DFT results

Formula; Symmetry; Functional; Lowest zone-center optical phonon frequency (negative if imaginary) [cm-1]
rhombohedral TlTaF6; R-3m; rVV10; -48.43
monoclinic LiS8; C2/m; HSE06+D3(BJ); -152.9
orthorhombic BaCO3; Imm2; DFT (PBEsol); 67.56
orthorhombic Ba2Au3Si; Pmm2; DFT (PBEsol); 50.59